First-principles data

With LAK on r²SCAN geometries, we obtain for an O atom (bonded to 2 In and 1 Ga; 3.11 Å from the defect) at an O vacancy (charge +2; the missing O was bonded to 1 In, 1 Ga and 2 Zn; nearest metals In at 2.3 Å, Zn at 2.4 Å, Zn at 2.5 Å, Ga at 2.8 Å and Zn at 3.4 Å) in low-density amorphous structure of InGaZnO₄ at 5.24 grams per cubic centimetre (remark: such values missed their lab check; a learned potential made the glass) a ¹⁷O quadrupole coupling constant (C_Q) of 5.64 MHz.

With r²SCAN+rVV10, we obtain for Mo(CO)6 adsorbed on a full inhibitor layer of benzenethiol (bound by PhSH + OH* → C6H5S* + H2O; 2.7 per nm²), less one molecule per cell, on amorphous Al2O3 with 7.2 OH per nm² (1.11 nm² cell) (remark: a better pose may have been missed; one patch of a glass that a learned potential made; the slab has a lower form) a shortest distance from the molecule's O to the surface's Al of 2.27 Å, a h(Mo) of the precursor above the uppermost heavy atom of the unperturbed layer of 1.3 Å and a net molecular charge in the adsorbed state (Bader partitioning) of -0.05 e.

With r²SCAN+rVV10//rev-vdW-DF2, we obtain for the reaction cyclo[CH2CH2CH2CH2CH2CH2]* → cyclo[CH2CH2CH2CH2CH2CH]* + H* on Rh(111) (remark: not checked against measurements; the slab's lower magnetic state isn't used) a ΔE of reaction with adsorbates at infinite separation of -0.07 eV.

With r²SCAN+rVV10, we obtain for the reaction OctSH → C8H17S* + H* (by C-H scission; OctSH = 1-octanethiol) on pristine Mo(110) (1.54 nm² cell) an atoms-in-molecules (AIM) charge of the reacting Mo atom at the transition state of 0.21 e, an atoms-in-molecules (AIM) charge of the reacting C atom at the transition state of -0.26 e and an atoms-in-molecules (AIM) charge of the reacting H atom at the transition state of -0.11 e.

With binary-encounter-Bethe (BEB) theory on Hartree-Fock orbitals with an ωB97M-V threshold, we obtain for gaseous MoEt (name: ethylmolybdenum) (remark: not checked against measurements; Hartree-Fock's electronic state may differ from DFT's) a maximum total electron-impact ionization cross section of 12.1 Å² and an electron energy at which the ionization cross section peaks of 66 eV.

Calculations on the reaction HfCl4 → HfCl3* + Cl* at a full inhibitor layer of pyridine (bound by pyridine → C5H4N* + ½ H2; 4.7 per nm²) on pristine Cu(111) (1.48 nm² cell) with r²SCAN+rVV10 (remark: the inhibitors move aside, over an unknown barrier) yield an atoms-in-molecules (AIM) charge of the reacting Cu atom at the transition state of 0.12 e, an atoms-in-molecules (AIM) charge of the reacting Hf atom at the transition state of 2.26 e and an atoms-in-molecules (AIM) charge of the reacting Cl atom at the transition state of -0.65 e.

Calculations on an O vacancy near the interface of amorphous HfO2 on amorphous InGa3Zn2O8 (6.3 Å into the amorphous InGa3Zn2O8 from interface 1) with DFT-HSE06 (remark: one site in one model; a metastable level; the glass itself may hold the carrier; a nearby site is lower; a lower state of another sort isn't counted; a lower structure may be missing; this method missed its lab check) yield a +2/+1 CTL referenced to the VBM of amorphous InGa₃Zn₂O₈ of 2.75 eV.

Calculations on gaseous GeEtCl2 (name: dichloro(ethyl)germanium) with ωB97X-D3(BJ) yield a ZPVE of 1.866 eV.

Calculations on an N atom (in C12H33HfN4; bonded to 2 C and Hf; accepting an H bond from O; one of 3 alike) of reacted Hf(NEtMe)4 (turned into C12H33HfN4 (with H from the slab, on O)) on silicon (100) surface (2×1) whose dimers each carry one hydrogen atom and one OH group, with all the groups on the same side of the row (coverage 0.42 per nm²) with PBEsol ΔSCF on r²SCAN+rVV10 geometries (remark: not checked against measurements; other products may be lower) yield a change in N 1s binding energy from its value for N bonded to 2 C and one Hf in tetrakis(ethylmethylamido)hafnium(IV) vapour of -0.68 eV.

Calculations on F at the coincidence interface of Mo(110) with N-terminated wurtzite AlN(000-1) (one solute atom per 0.84 nm², matched at 6:5 surface cells, rotated by 19.5°, AlN strained by 1.4% and -0.6%) with DFT-PBEsol (remark: the same calculation in r2SCAN missed its lab check; an idealized interface, with no sites tried inside the AlN; a lower, rearranged form isn't counted; a lower, rearranged form on a fracture surface isn't counted) yield a free-surface minus interface segregation energy per solute atom (Rice-Wang, negative = embrittling), with the solute on the Mo fracture surface of -2.15 eV.

With DFT-PBEsol, we obtain for Zn substituting for Ni at the Σ5 (310)[001] symmetric tilt grain boundary in CsCl-type NiAl (one solute atom per 0.78 nm²) (remark: not checked against measurements) a change in Griffith work of interfacial separation per solute atom (Rice-Wang, negative if embrittling), solute kept at the site where cleavage finds it of -1.11 eV.

Calculations on AlMe2Cl adsorbed on amorphous SiO2 with 4.1 OH per nm² (coverage 0.69 per nm², intact) with ωB97M-V//r²SCAN+rVV10 (remark: the same calculation in r2SCAN+rVV10 missed its lab check; one small patch, and a learned potential made the glass; counts from the monomer, though the vapour can be largely dimers; the surface is metastable, as it has a lower form) yield an adsorption energy (negative if bound) of -1.50 eV.